First-principles data

crystal  symmetry  system  theory  result  experiment
orthorhombic TbFeO3 (terbium orthoferrite)  Pnma, orthorhombic  -  r²SCAN  calculated density 7.74 g/cm^3; ΔE vs. competing phases -8 meV per atom  density = 7.657 g/cm³ (single crystal, X-ray density, X-ray diffraction)
Fe6Ga2B  P-62m  -  r²SCAN  shear modulus 79 GPa; tensile modulus 204 GPa  -
Ni4Pt5  C2/m  (001) surface  r²SCAN  vacuum work function 4.80 eV  -
Li8Mn5O10  P1  -  r2SCAN+U  formation enthalpy -2.02 eV/atom  -
thortveitite-type scandium digermanate  -  -  r²SCAN  incompressibility 155 GPa  -
monoclinic Na8As2Se  C2/m, monoclinic  -  HSE  calculated band gap 0.81 eV  -
tetragonal ordered HgSn0.5Si0.5As2  I-4, tetragonal  -  HSE06 with spin-orbit coupling  HSE06 energy gap without minus with spin-orbit interaction 0.00 eV  -
TaV5C3  C2/m  (310) surface  r²SCAN  vacuum work function 3.62 eV  -